Simulation summary

According to r2SCAN + spin-orbit coupling, orthorhombic SnGeSe$_{2}$ (#26) has a VB spin splitting of 78 meV and a magnitude of the conduction-band spin splitting of 20 meV.